## Y$_{5}$Ir$_{4}$Cu (No. 123)
r2SCAN results
density of states at the Fermi level: 0.34 per eV per atom

## Ca$_{3}$Au$_{4}$Al$_{2}$ (No. 12)
r2SCAN results
density of states at the Fermi level: 0.50 per eV per atom

## Zr2CoRu (P4/mmm)
r2SCAN results
density of states at the Fermi level: 0.49 per eV per atom

## Ir$_{2}$ZnIn (No. 225)
r2SCAN results
density of states at the Fermi level: 0.25 per eV per atom

## CaPdAu2 (P4/mmm)
r2SCAN results
density of states at the Fermi level: 0.23 per eV per atom

## Ta5Mn6Al (Immm)
r2SCAN results
density of states at the Fermi level: 0.60 per eV per atom

## BaPtGa (No. 198)
r2SCAN results
density of states at the Fermi level: 0.62 per eV per atom

## SrCo4Al8 (I4/mmm)
r2SCAN results
density of states at the Fermi level: 0.43 per eV per atom